DFT results

## TiTaMo2 [F-43m, no. 216]
HSE results
electronic density of states near the Fermi level (within about 0.2 eV): 0.890 states/eV per atom
mean Fermi velocity ⟨vF⟩: 6.439 10⁵ m/s

## AgHg2InTeSe3 [Cm]
PET-MAD-S 1.6 (machine-learned potential) results
polycrystalline shear wave velocity: 1.341 km s⁻¹
Debye temperature derived from elastic moduli: 144.5 K

## SrAl2As2 [P63/mmc, no. 194]
GGA-PBEsol results
arithmetic mean of the Voigt and Reuss shear moduli: 38.59 GPa
Hill-averaged Young's modulus: 95.13 GPa
C11: 113.4 GPa
C12: 33.66 GPa
C13: 32.26 GPa
C33: 110.7 GPa

## Pb2Zn3S2Se3 [R3m, no. 160], on the lattice of Hg2Zn3S2Se3
r²SCAN results
mean nearest-neighbor separation: 2.456 Å
average nearest-neighbor distance at the 4-coordinate Pb site: 2.750 Å

## Mn5HgS2Te4 [P3m1, no. 156]
LDA results
remark: not the ground state
total magnetic moment per atom: 2.0 μB per atom

## Pd3Al2 [I4/mmm, no. 139]
GGA-PBEsol results
bulk resistivity at room temperature: 7 μΩ·cm

## Zn4AsPN6 [Cm, no. 8], +2% biaxial strain in the (010) plane
r²SCAN results
longest P bond length in the first coordination shell: 1.737 Å
strain perpendicular to the (010) plane: -1.289 %

## CaIn2Se4 [Fd-3m, no. 227]
r2SCAN+D3(BJ)-ATM results
mean atomic volume: 28 Å³/atom

## SrMgCd2Zn2 [P-3m1, no. 164]
optB88-vdW results
mean atomic volume: 23 Å³/atom

## alpha-HgS, +0.8% biaxial strain in the (11-20) plane
r2SCAN+D3(BJ) results
energy relative to the unstrained structure: 0.477 meV/atom
average in-plane stress (tensile positive): 0.396 GPa

## CrTaF6 [Fm-3m, no. 225]
GGA-PBEsol results
remark: without LO-TO splitting
highest-frequency Γ mode without LO–TO splitting: 521 cm⁻¹

## ZrAuLi [I4mm, no. 107]
GGA-PBEsol results
bulk modulus B: 97 GPa

## SrSiP2 [I-42d, no. 122]
GGA-PBEsol results
formation enthalpy: -0.7 eV per atom

## Zr2WTi3 [R-3m, no. 166]
HSE results
formation enthalpy: 0.2 eV per atom

## GeTa3C3Sn [Amm2, no. 38]
BEEF-vdW results
formation enthalpy: 0.4 eV per atom

## MgScZr [P3m1]
HSE results
electronic density of states near the Fermi level (within about 0.2 eV): 0.749 states/eV per atom
arithmetic mean of the Voigt and Reuss shear moduli: 36.00 GPa
Hill-averaged Young's modulus: 89.70 GPa
C11: 114.9 GPa
C12: 44.29 GPa
C13: 16.98 GPa

## In6GaN2As5 [R3m, no. 160]
GGA-PBEsol results
electronic density of states near the Fermi level (within about 0.4 eV): 0.138 states/eV per atom

## GaBAsSb [I212121, no. 24]
PET-OMat-S+D3(BJ) (machine-learned potential) results
polycrystalline shear wave velocity: 2.985 km s⁻¹
Debye temperature derived from elastic moduli: 361.9 K

## Co9CuPd2 [Immm, no. 71]
HSE results
remark: doubtful: the cell isn't fully relaxed
mean atomic volume: 13 Å³/atom

## LaAuCuGa [R3m]
GGA-PBEsol results
mean atomic volume: 20 Å³/atom

## Hf2Ir [P4/mmm, no. 123]
GGA-PBEsol results
mean atomic volume: 18 Å³/atom

## Hf3PtS3Se5 [P3m1, no. 156]
rVV10 results
remark: doubtful: the gap is so narrow that the bands may be inverted
CBM effective mass: 0.57 m_0

## HfZrSe3Te [P3m1, no. 156]
rev-vdW-DF2 results
remark: without LO-TO splitting
highest-frequency Γ mode without LO–TO splitting: 250 cm⁻¹

## iridarsenite (IrAs2) [P21/c]
B1WC results
calculated energy band gap: 1.5 eV
measured: optical gap 1.0 eV (300 K, direct, approximate)